Simulation summary

We ran PBEsol with spin–orbit coupling on the calcium antimonide CaSb2 [P21/m] and found that its rms Fermi velocity √⟨v_F²⟩ is 0.90 ×10⁶ m/s, its logarithmic moment ωln of the Eliashberg function is 8.9 meV, its λ-weighted rms phonon frequency √⟨ω²⟩ is 11 meV, its λ⟨ω²⟩ is 56 meV², its phonon energy at 50% of the integrated e-ph coupling strength λ is 9.4 meV and its maximum phonon energy is 24 meV. When the scandium zirconium iridium telluride Sc3Zr3IrTe2 [P-62m] is calculated with PBEsol with spin–orbit coupling, the rms Fermi velocity √⟨v_F²⟩ is 0.29 ×10⁶ m/s, the logarithmic moment ωln of the Eliashberg function is 11 meV, the λ-weighted rms phonon frequency √⟨ω²⟩ is 16 meV, the λ⟨ω²⟩ is 120 meV², the phonon energy at 50% of the integrated e-ph coupling strength λ is 14 meV and the maximum phonon energy is 28 meV. When Sr2Ir [Fm-3m] is calculated with PBEsol with spin–orbit coupling, the rms Fermi velocity √⟨v_F²⟩ is 0.35 ×10⁶ m/s, the logarithmic moment ωln of the Eliashberg function is 7.8 meV, the λ-weighted rms phonon frequency √⟨ω²⟩ is 9.6 meV, the λ⟨ω²⟩ is 36 meV², the phonon energy at 50% of the integrated e-ph coupling strength λ is 7.4 meV and the maximum phonon energy is 20 meV. When rock-salt LaSb [Fm-3m] is calculated with PBEsol with spin–orbit coupling, the rms Fermi velocity √⟨v_F²⟩ is 0.47 ×10⁶ m/s, the spin-summed Fermi-level DOS is 0.15 per eV per atom, the electron-phonon coupling strength is 0.09, the transport EPC parameter is 0.10, the median phonon energy weighted by α_tr²F(ω)/ω is 16 meV and the phonon energy ħω below which 50% of the resistivity ρ(77 K) arises is 16 meV.